Calculated properties

Crystal	Case	Functional	Remark	Potential energy of interaction with the atoms 0.05 Å apart [eV]	Potential energy of interaction with the atoms 0.07 Å apart [eV]	Potential energy of interaction with the atoms 0.1 Å apart [eV]	Potential energy of interaction with the atoms 0.125 Å apart [eV]	Potential energy of interaction with the atoms 0.15 Å apart [eV]	Potential energy of interaction with the atoms 0.2 Å apart [eV]
isolated neutral H–Nb diatomic system	most stable electronic state found, E = 0 for the dissociated atoms	scalar-relativistic r2SCAN	not checked against measurements	7832.8	4904.6	2874.4	1996.8	1449.7	842.0